DFT results

At the LC-ωPBE-D3(BJ)/SMD//B3LYP-D4 level, the aqueous cleavage of the Si-N bond of Si(NHSiH3)3-NH2 (a cluster model of silicon nitride) by two HF (3 further explicit waters, etchant at 1 mol/L, its parts already together, associative path) (remark: this method missed its lab check) shows a Gibbs free energy of the intermediate (adduct) relative to the separated reactants at 25 °C of -39.0 kJ/mol.
At the ωB97M-V/C-PCM//B3LYP-D4 level, the Si-O bond-breaking step in wet etching of low-k SiCOH (modeled by the Si(CH3)(OH)2-OSiH3 cluster) by H3PO4 in water (6 additional explicit water molecules, 1 M etchant, associative mechanism) (remark: this method missed its lab check; a structure keeps a stray imaginary mode) shows a Gibbs free energy of the intermediate (adduct) relative to the separated reactants at 25 °C of 70.4 kJ/mol.
According to PBE0-D3(BJ)/SMD//B3LYP-D4, the acetic acid attack in water that cleaves the Si–O bond of a Si(OSiH3)F2-OSiH3 cluster used to model SiO2 (3 additional explicit water molecules, 1 M etchant, associative mechanism) (remark: this method missed its lab check) has a Gibbs free energy of the intermediate (adduct) relative to the separated reactants at 25 °C of 45.9 kJ/mol.
At the ωB97M-V/SMD//B3LYP-D4 level, the aqueous oxidation of the Si-Si bond of SiF-Si across the dimer of a nine-atom cage cut from Si(100) and capped with H (a cluster model of silicon) by HO2⁻ (stepwise oxidative pathway, 1 M etchant, 3 added explicit waters) (remark: this method missed its lab check) shows a Gibbs free energy of the intermediate (adduct) relative to the separated reactants at 25 °C of -19.8 kJ/mol and a G_rel of TS2 (Si–O formation + Si–Si scission + O–O scission + H transfer, 25 °C, zero at isolated reactants) of -0.7 kJ/mol.
According to PBE0-D3(BJ)/SMD//B3LYP-D4, F⁻-induced Si-O bond rupture with NH4⁺ present in the Si(OSiH3)3-OH cluster model of SiO2 in aqueous media (1 M pre-complexed etchant, +3 explicit H2O, associative route) (remark: this method missed its lab check) has a Gibbs free energy of the intermediate (adduct) relative to the separated reactants at 25 °C of 31.1 kJ/mol, a ΔG‡ of the second TS (Si–O scission with H transfer, 25 °C) measured from the separated reactants of 65.3 kJ/mol and a Gibbs energy ΔG of the post-reactive complex relative to the reactants at infinite separation (25 °C) of 47.5 kJ/mol.
At the r2SCAN-D4/SMD//B3LYP-D4 level, aqueous acid attack by H3O⁺ on cluster-modeled GaP (Ga(OH)2(H2O)-PH2) with hydrolytic Ga-P bond rupture (4 extra explicit H2O, [etchant] = 1 M, hydrolysis pathway) (remark: this method missed its lab check; includes the metal's uptake of water; the metal may hold too few waters) shows a relative Gibbs free energy of the intermediate at 25 °C (bond not yet cleaved, nothing new on the metal centre apart from water, separated reactants = 0) of -13.4 kJ/mol.
According to LC-ωPBE-D3(BJ)/SMD//B3LYP-D4, the aqueous oxidation of the Si-H bond of Si(SiH3)(OH)2-H (a cluster model of silicon) by peracetic acid (3 further explicit waters, etchant at 1 mol/L, multistep oxidation) (remark: this method missed its lab check) has a Gibbs free energy of the intermediate (adduct) relative to the separated reactants at 25 °C of 58.2 kJ/mol and a Gibbs free energy change from the free reactants to the second transition state (H–O bond forms as the Si–H and O–O bonds break) at 25 °C of 116.5 kJ/mol.
According to LC-ωPBE-D3(BJ)/SMD//B3LYP-D4, the aqueous GaCl2(H2O)-OGa(OH)2(H2O) + H3PO4 reaction (Ga–O cleavage, Ga2O3 cluster model) (3 additional explicit waters, etchant concentration 1 mol/L, via initial coordination of the entering group to the metal) (remark: this method missed its lab check; a structure keeps a stray imaginary mode; includes the metal's uptake of water; the metal may hold too few waters; forms with a further bridge, which can be much lower, were left out) has an intermediate free energy referenced to the free reactants (bond not yet broken, entering group other than water bonded to the metal, 25 °C) of -32.8 kJ/mol.
At the LC-ωPBE-D3(BJ)/SMD//B3LYP-D4 level, the cleavage of the Si–O bond by aqueous HF2⁻ in the Si(OH)3-OSiH3 cluster model of SiO2 (4 additional explicit water molecules, 1 M etchant, associative mechanism) (remark: this method missed its lab check) shows a Gibbs free energy of the intermediate (adduct) relative to the separated reactants at 25 °C of 29.1 kJ/mol.
According to LC-ωPBE-D3(BJ)/SMD//B3LYP-D4, the aqueous cleavage of the Si-F bond of Si(OSiH3)3-F (a cluster model of fluorinated SiO2) by H3PO4 (3 additional explicit water molecules, 1 M etchant, associative mechanism) (remark: this method missed its lab check) has a Gibbs free energy of the intermediate (adduct) relative to the separated reactants at 25 °C of 35.9 kJ/mol.
At the ωB97M-V/C-PCM//B3LYP-D4 level, the aqueous cleavage of the Ge-O bond of GeH(GeH3)2-OH (a cluster model of germanium) by F⁻ (3 additional explicit water molecules, 1 M etchant, associative mechanism) (remark: this method missed its lab check) shows a Gibbs free energy of the intermediate (adduct) relative to the separated reactants at 25 °C of 35.8 kJ/mol, a G_rel of the second TS (Ge–O bond rupture with 2 H transfers, 25 °C, isolated reactants = 0) of 80.7 kJ/mol and a Gibbs energy ΔG of the post-reactive complex relative to the reactants at infinite separation (25 °C) of 75.5 kJ/mol.